Calculated properties

Crystal; Symmetry; Theory; Result
Nb₈AuSe₂₀; C2/m; DFT-HSE06; sizes of the largest moments within atomic spheres (Nb) 0.31 μB
Ag₂SbSiTe₄; Fmm2; r²SCAN+rVV10; bulk modulus 39 GPa
Ir₂CaSiAs; P4/nmm; DFT-r2SCAN; formation energy -0.82 eV/atom
BaCu2(AsO4)2; P21/c; r²SCAN shifted to the HSE06 gap; "onset of direct absorption at 1 per μm 4.15 eV; computed onset above band gap 0.03 eV; onset of direct absorption at 10 per μm 4.22 eV; direct absorption at 589 nm 0.00 per μm; efficiency of an ideal solar cell 0.5 μm thick by direct absorption 0.0 %"